Computed values

r2SCAN+rVV10 predicts that Cd2TlCs2Br7 in I4/mmm has a splitting of the top two valence bands of 0.00 eV.

r2SCAN+rVV10 gives SnInTe3 in P-31m a splitting of the top two valence bands of 0.17 eV.

r2SCAN+rVV10 gives RaSr4Se5 in C2/m a splitting of the top two valence bands of 0.00 eV.

r2SCAN+rVV10 gives C15H14O3 in Pc a splitting of the top two valence bands of 0.00 eV.

r2SCAN+rVV10 predicts that C6H20N4Si in P-1 has a splitting of the top two valence bands of 0.15 eV.

r2SCAN+rVV10 gives Rb3TlTh2S6 in C2/m a splitting of the top two valence bands of 0.62 eV.

r2SCAN+rVV10 gives SnTl2CdPo4 in I-42m a splitting of the top two valence bands of 0.40 eV.

r2SCAN meta-GGA gives CrAg3O4Cl in P4/nmm a splitting of the top two valence bands of 0.00 eV.

r2SCAN meta-GGA gives KBiP2S6 in P21 a splitting of the top two valence bands of 0.05 eV.

r2SCAN+rVV10 predicts that C6H14N8NiO2 in P21/c has a splitting of the top two valence bands of 0.00 eV.

r2SCAN+rVV10 gives RbThSe2Cl in P21/m a splitting of the top two valence bands of 0.00 eV.

r2SCAN+rVV10 predicts that In2Ca3Cl8 in C2/m has a splitting of the top two valence bands of 0.01 eV.